According to BEEF-vdW, ZrMoSe4 [P-6m2] (remark: without LO-TO splitting) has a highest phonon wavenumber at q = 0 (without LO–TO splitting) of 309 cm⁻¹.
According to DFT-PBEsol, ordered Hf₀.₇₅Ti₀.₂₅RhSb [P4̄3m, No. 215] (remark: without LO-TO splitting) has a highest phonon wavenumber at q = 0 (without LO–TO splitting) of 237 cm⁻¹.
According to DFT-PBEsol, cubic potassium tantalate (-0.75% biaxial strain in the (110) plane) (remark: without LO-TO splitting) has a highest phonon wavenumber at q = 0 (without LO–TO splitting) of 560 cm⁻¹. Measurements on unstrained KTaO3 (cubic perovskite, Pm-3m) find a highest zone-centre phonon of 838 cm⁻¹ (295 K, infrared reflectance).
According to DFT (r2SCAN), BaCu₂Si₂N [I4/mmm, No. 139] (remark: without LO-TO splitting) has a highest phonon wavenumber at q = 0 (without LO–TO splitting) of 939 cm⁻¹.